First-principles data

DD-r²SCAN predicts that the O$_\text{N}$–Si$_\text{Al}$ pair in AlN (most favourable atomic arrangement for each defect charge) (remark: not checked against measurements) has a minimum principal component of the elastic dipole tensor, charge state -1, Fermi level at the valence band maximum (positive for expansion) of 0.3 eV, a middle of the three eigenvalues of the elastic dipole P, charge state q = -1, Fermi level pinned at the VBM, P > 0 for expansion of 2.6 eV and a maximum eigenvalue of the elastic dipole tensor P$_{ij}$ for q = -1 and E$_F$ = E$_{VBM}$ (positive = expansive) of 10.8 eV.

hybrid DFT (HSE06) gives the F$_\text{O}$–V$_\text{O}$ pair in m-HfO$_2$ (lowest-energy structure on the migration pathway) (remark: a rival form or path lies close; not checked against measurements) a minimum principal component of the elastic dipole tensor, charge state +1, Fermi level at the valence band maximum (positive for expansion) of -4.1 eV, a middle of the three eigenvalues of the elastic dipole P, charge state q = +1, Fermi level pinned at the VBM, P > 0 for expansion of -0.3 eV and a maximum eigenvalue of the elastic dipole tensor P$_{ij}$ for q = +1 and E$_F$ = E$_{VBM}$ (positive = expansive) of 1.1 eV.

hybrid DFT (HSE06) predicts that Cu on Si's site in 4H-SiC (P63mc) (in its lowest form at each charge) (remark: not checked against measurements) has an algebraically smallest eigenvalue of P$_{ij}$, the elastic dipole tensor, in the 0 charge state (positive if the crystal expands) of 5.0 eV, a middle principal value of the elastic dipole tensor P$_{ij}$ at q = 0 (positive = expands the crystal) of 5.0 eV and an elastic dipole tensor, max. principal value (q = 0, > 0 for expansion) of 5.1 eV.

DFT (r2SCAN) gives interstitial Si in alpha-Al2O3 (R-3c) (in the lowest form on its migration path) (remark: depends on the cell's size; a rival form or path lies close; not checked against measurements) a minimum principal component of the elastic dipole tensor, charge state +4, Fermi level at the valence band maximum (positive for expansion) of 6.7 eV, a middle of the three eigenvalues of the elastic dipole P, charge state q = +4, Fermi level pinned at the VBM, P > 0 for expansion of 6.7 eV and a maximum eigenvalue of the elastic dipole tensor P$_{ij}$ for q = +4 and E$_F$ = E$_{VBM}$ (positive = expansive) of 59.1 eV.

HSEsol predicts that Y on Si's site in diamond cubic Si (Fd-3m) (in its lowest form at each charge) has a minimum principal component of the elastic dipole tensor, charge state -1, Fermi level at the valence band maximum (positive for expansion) of 3.9 eV, a middle of the three eigenvalues of the elastic dipole P, charge state q = -1, Fermi level pinned at the VBM, P > 0 for expansion of 5.7 eV and a maximum eigenvalue of the elastic dipole tensor P$_{ij}$ for q = -1 and E$_F$ = E$_{VBM}$ (positive = expansive) of 5.7 eV.

DFT (r2SCAN) predicts that Cl on O's site next to Li on Ga's site in beta-Ga2O3 (C2/m) (in its lowest form at each charge) (remark: the supercell may bias an open shell's anisotropy; not checked against measurements) has a minimum principal component of the elastic dipole tensor, charge state +1, Fermi level at the valence band maximum (positive for expansion) of 7.4 eV, a middle of the three eigenvalues of the elastic dipole P, charge state q = +1, Fermi level pinned at the VBM, P > 0 for expansion of 12.6 eV and a maximum eigenvalue of the elastic dipole tensor P$_{ij}$ for q = +1 and E$_F$ = E$_{VBM}$ (positive = expansive) of 13.9 eV.